| Compound | System | Theory | Remark | Result |
|---|---|---|---|---|
| (101) surface of α-cristobalite SiO2 with a single-silanol density of 4.9 nm⁻² | F atom (in F4HW; bonded to W; accepting an H bond from O; one of 4 alike) of the adsorbed product of the step O-WF5* + Si2H6 → O-WHF4* + SiH2(SiH3)F (earlier: WF6 binds at O-H and loses F as HF), at a coverage of 0.61/nm² | HSE06 ΔSCF on r²SCAN+rVV10 geometries | its lab check passed, but had no case like this; the product may have lower forms; less sure, as electrons probably drifted into a level that the hole pulls down | F 1s XPS peak position on a binding-energy scale zeroed at the adsorbate-free surface's vacuum level and calibrated with one measured line 691.02 eV |
| monoclinic HfO2 (-111) surface after fluorination (18.3 × 10¹⁴ F atoms/cm²) | surface F atom (bonded to Hf; 0.5 Å below the adsorbate-free surface's top heavy atom) beside intact adsorbed EtSH, at a coverage of 0.76/nm² | PBEsol ΔSCF on r²SCAN+rVV10 geometries | its lab check passed, but had no case like this; the surface is metastable, as it has a lower form; a bond of the surface opens | F 1s XPS peak position on a binding-energy scale zeroed at the adsorbate-free surface's vacuum level and calibrated with one measured line 691.06 eV |
| hydroxylated α-Al2O3(0001), with 15.3 bridging OH per nm² | F atom (bonded to Hf; accepting an H bond from O; one of 3 alike) of intact adsorbed HfF4, coverage 0.73 per nm² | r²SCAN ΔSCF on r²SCAN+rVV10 geometries | its lab check passed, but had no case like this | F 1s XPS peak position on a binding-energy scale zeroed at the adsorbate-free surface's vacuum level and calibrated with one measured line 688.23 eV |
| pristine p(2×2)-reconstructed Si(100) with buckled dimers | F atom (bonded to C; one of 3 alike) of intact adsorbed CF3COOH, at a coverage of 0.85/nm² | r²SCAN ΔSCF on r²SCAN+rVV10 geometries | at best metastable, as a reacted form is lower | F 1s XPS peak position on a binding-energy scale zeroed at the adsorbate-free surface's vacuum level and calibrated with one measured line 692.78 eV |
| bare Ru(0001) | F atom (bonded to S, and to Ru of the surface; one of 2 alike) of intact adsorbed SF4, coverage 0.99 per nm² | PBEsol ΔSCF on r²SCAN+rVV10 geometries | its lab check passed, but had no case like this; at best metastable, as a reacted form is lower | F 1s core-level binding energy relative to E_F (calibrated against one experimental peak) 683.87 eV |